Formula  Symmetry  Case  Method  Result
La₂ZrIr₃Ge₄  P-4m2  193Ir Mössbauer spectrum  r²SCAN  average Mössbauer isomer shift (IS) referenced to iridium metal 0.41 mm/s
Sc2HfIr5B2  P4/mbm  -  r²SCAN  scandium 3d density of states at the Fermi energy per eV per scandium atom 0.10; hafnium 5d density of states at the Fermi energy per eV per hafnium atom 0.13; iridium 5d density of states at the Fermi energy per eV per iridium atom 0.24; boron 2p density of states at the Fermi energy per eV per boron atom 0.068
C₂H₅NS  P2₁/c  -  r2SCAN+rVV10  first-neighbor distance r(H–N) 1.02 Å; first-neighbor distance r(C–H) 1.09 Å; first-neighbor distance r(C–N) 1.31 Å; first-neighbor distance r(C–S) 1.68 Å
C₇H₅BrClNO₂  P1  -  r2SCAN+rVV10  theoretical bandgap 3.56 eV